Crystal, Symmetry, Case, experiment, Functional, Result
Cd2HgSTe2, Imm2, -, -, r2SCAN, lattice constant a 4.507 Å; lattice constant b 4.509 Å; lattice constant c 18.85 Å; density 6.180 g/cm³; mean distance to the nearest neighbour 2.712 Å; mean distance from S to its 4 nearest neighbours 2.617 Å
CoS2, Pa-3, "Cl-on-S substitution (Cl_S), 1 of 16 replaced", -, PBEsol, lattice constant a 5.412 Å; mean distance from the doped site to its 4 nearest neighbours 2.394 Å; change in volume per atom 0.752 %
Mn2Fe2Co, Cm, -, -, PBEsol, lattice constant a 8.067 Å; lattice constant b 2.415 Å; lattice constant c 5.954 Å; density 9.192 g/cm³; mean distance to the nearest neighbour 2.413 Å; β of the conventional cell 119.1 °
PdNiSi2, P21, -, -, PBEsol, lattice constant a 4.502 Å; lattice constant b 4.822 Å; lattice constant c 4.658 Å; density 7.275 g/cm³; mean distance to the nearest neighbour 2.402 Å; β of the conventional cell 92.34 °
In2GaP3, P3m1, "Cd-on-Ga substitution (Cd_Ga) (site 1 of 2), 1 of 6 replaced", -, PBEsol, lattice constant a 4.064 Å; lattice constant c 19.92 Å; mean distance from the doped site to its 4 nearest neighbours 2.554 Å; change in volume per atom 0.825 %
ordered GaP0.5Sb0.5, R3m, "S-on-P substitution (S_P) (site 1 of 2), doped with 25% sulfur", -, PBE, lattice constant a 4.208 Å; lattice constant c 40.32 Å; mean distance from the doped site to its 4 nearest neighbours 2.475 Å; change in volume per atom 1.852 %
IrPd2NiGe2, P4/nmm, "In-on-Pd substitution (In_Pd) (9-fold site), doped with 25% indium", -, PBEsol, lattice constant a 3.937 Å; lattice constant c 11.60 Å; mean distance from the doped site to its nearest neighbour 2.660 Å; change in volume per atom 4.128 %
CaCH2O3Cl, C2/m, "Br-on-Cl substitution (Br_Cl), 1 of 4 replaced", -, r2SCAN, lattice constant a 9.841 Å; lattice constant b 7.352 Å; lattice constant c 6.948 Å; mean distance from the doped site to its 2 nearest neighbours 2.199 Å; change in volume per atom 1.434 %
ordered InP0.5As0.5, R3m, -, -, PBE, lattice constant a 4.294 Å; lattice constant c 21.05 Å
C15b ZrNi5, -, -, "a = 6.707 Å (AuBe5 type, powder)", PBE, lattice constant a 6.706 Å
NaCl-type BaS, -, -, "a = 6.384 Å, density = 4.25 g/cm³", PBE, lattice constant a 6.427 Å; density 4.239 g/cm³; mean distance to the nearest neighbour 3.213 Å; mean distance from S to its 6 nearest neighbours 3.213 Å
Ti2CdPb, Pmmm, "Al-on-Cd substitution (Al_Cd), 1 of 8 replaced", -, PBE, lattice constant a 3.074 Å; lattice constant b 4.232 Å; lattice constant c 6.071 Å; mean distance from the doped site to its 12 nearest neighbours 2.975 Å; change in volume per atom -0.654 %
Ag3Zn, Pm-3m, -, -, PBEsol, lattice constant a 3.999 Å
HfSe2, -, sheet, -, PBE, lattice constant a 3.772 Å; lattice constant b 6.522 Å; mean distance to the nearest neighbour 2.684 Å; height between the outermost atoms 3.146 Å; mean distance from Se to its 3 nearest neighbours 2.685 Å
SnCSi6, R3m, -, -, PBE, lattice constant a 7.521 Å; lattice constant c 9.342 Å; density 3.257 g/cm³; mean distance to the nearest neighbour 2.178 Å; mean distance from Sn to its 4 nearest neighbours 2.460 Å
AgCuIn2S4, I-4, -, -, PBE, lattice constant a 5.722 Å; lattice constant c 11.46 Å